Simulation summary

With ωB97M-V/C-PCM//B3LYP-D4, we obtain for the NH3-aided attack of water that breaks the Ge–Ge bond of the Ge cluster model Ge(OH)3-GeH3 in the aqueous phase (1 M etchant, 3 more waters treated explicitly, associative channel) (remark: this method missed its lab check) a Gibbs free energy of the product complex relative to the separated reactants at 25 °C of 33.5 kJ mol⁻¹.

Calculations on the aqueous cleavage of the Ge-Ge bond of GeH2(GeH3)-GeH3 (a cluster model of germanium) by OH⁻ (no further explicit waters, etchant at 1 mol/L, associative path) with PBE0-D3(BJ)/SMD//B3LYP-D4 (remark: this method missed its lab check; with so few waters the separated reactants lie too high, so the etchant seems too reactive) yield a Gibbs free energy of the product complex relative to the separated reactants at 25 °C of 37.8 kJ mol⁻¹.

With LC-ωPBE-D3(BJ)/SMD//B3LYP-D4, we obtain for the aqueous cleavage of the Si-O bond of Si(OH)3-OGe(OH)3 (a cluster model of SiGe's oxide) by HF with HCl (3 further explicit waters, etchant at 1 mol/L, its parts already together, associative path) (remark: this method missed its lab check) a Gibbs free energy of the product complex relative to the separated reactants at 25 °C of 0.8 kJ mol⁻¹.

With LC-ωPBE-D3(BJ)/SMD//B3LYP-D4, we obtain for the reaction of the silicon oxynitride model cluster Si(OSiH3)2(NH2)-NHSiH3 with H3PO4 and H3O⁺ in water to break the Si–N bond (associative mechanism, 3 additional explicit waters, preformed etchant complex at 1 mol/L) (remark: this method missed its lab check) a Gibbs free energy of the product complex relative to the separated reactants at 25 °C of -59.9 kJ mol⁻¹.